freestanding (001)-oriented Hf₀.₅Zr₀.₅O₂ thin film 4 cation layers thick, cut from the ferroelectric orthorhombic Pca2_1 phase, c as the polar axis, Hf and Zr alternating plane by plane, 26 Å² slab cell with 1 × (F replacing O on its negative face plus F⁻ added on its positive face); r2SCAN+rVV10 (remark: not checked against measurements); layer-averaged cation Bader charge (cation layer 1, numbered from the positive face of the polarisation) 2.64 e; layer-averaged cation Bader charge (cation layer 2, numbered from the positive face of the polarisation) 2.67 e; layer-averaged cation Bader charge (cation layer 3, numbered from the positive face of the polarisation) 2.67 e; layer-averaged cation Bader charge (cation layer 4, numbered from the positive face of the polarisation) 2.65 e
8-cation-layer free-standing (100) slab of NaCl-type MgO (Fm-3m), (2×2) surface cell of 35 Å², 4 H₂O adsorbed per side; r2SCAN+rVV10 (remark: not checked against measurements); average cation Bader charge in cation layer 1 from the surface (averaged over both surfaces) 1.68 e; average cation Bader charge in cation layer 2 from the surface (averaged over both surfaces) 1.67 e; average cation Bader charge in cation layer 3 from the surface (averaged over both surfaces) 1.67 e; average cation Bader charge in cation layer 4 from the surface (averaged over both surfaces) 1.67 e
a free-standing (101) film of 8 cation layers cut from polar orthorhombic (Pca21) ZrO2, polar axis c, 1×2 cell, with 1 × (OH⁻ added on the positive face and H⁺ added on the negative face) per 74 Å² cell; r2SCAN+rVV10 (remark: not checked against measurements); layer-averaged cation Bader charge (cation layer 1, numbered from the positive face of the polarisation) 2.60 e; layer-averaged cation Bader charge (cation layer 2, numbered from the positive face of the polarisation) 2.66 e; layer-averaged cation Bader charge (cation layer 3, numbered from the positive face of the polarisation) 2.68 e; layer-averaged cation Bader charge (cation layer 4, numbered from the positive face of the polarisation) 2.68 e; layer-averaged cation Bader charge (cation layer 5, numbered from the positive face of the polarisation) 2.68 e; layer-averaged cation Bader charge (cation layer 6, numbered from the positive face of the polarisation) 2.69 e
a free-standing (101) film of 12 cation layers cut from non-polar orthorhombic (Pbcn) HfO2, indexed on a 4.9 × 5.7 × 5.2 Å cell, bare; r2SCAN+rVV10 (remark: not checked against measurements); average cation Bader charge in cation layer 1 from the surface (averaged over both surfaces) 2.61 e; average cation Bader charge in cation layer 2 from the surface (averaged over both surfaces) 2.64 e; average cation Bader charge in cation layer 3 from the surface (averaged over both surfaces) 2.65 e; average cation Bader charge in cation layer 4 from the surface (averaged over both surfaces) 2.67 e; average cation Bader charge in cation layer 5 from the surface (averaged over both surfaces) 2.67 e; average cation Bader charge in cation layer 6 from the surface (averaged over both surfaces) 2.67 e
3-cation-layer free-standing (110) slab of NaCl-type ZnO (Fm-3m), clean surface; r2SCAN+rVV10 (remark: not checked against measurements; it may have no barrier to the lower form; only metastable); average cation Bader charge in cation layer 1 from the surface (averaged over both surfaces) 1.22 e; average cation Bader charge in cation layer 2 from the surface (averaged over both surfaces) 1.30 e
6-cation-layer unsupported (112) slab of anatase TiO₂ (space group I41/amd), 1 O per face in a 29 Å² surface unit cell, each replaced with 2 F; r2SCAN+rVV10 (remark: not checked against measurements); average cation Bader charge in cation layer 1 from the surface (averaged over both surfaces) 2.33 e; average cation Bader charge in cation layer 2 from the surface (averaged over both surfaces) 2.35 e; average cation Bader charge in cation layer 3 from the surface (averaged over both surfaces) 2.36 e